Computed values

Calculations on (001)-oriented polar orthorhombic Hf₀.₅Zr₀.₅O₂ (space group Pca2_1) between short-circuited (110)-oriented molybdenum electrodes (8 cation planes thick, ordered alloy, bcc Mo strained to fit the film, abrupt single-domain model, polarization counted from cubic fluorite, with Sr in place of all the outermost cations and 1 O removed for each outermost cation at its top interface, polarized toward the top interface, at the interface that the polarization points away from) with r2SCAN+rVV10 (remark: not checked against measurements; the film became distorted at an interface) yield an areal density of contacts from the film's Zr to the electrode's Mo of 12.6 per nm², a shortest length of contacts from the film's Zr to the electrode's Mo of 2.97 Å and a mean length of contacts from the film's Zr to the electrode's Mo of 3.39 Å.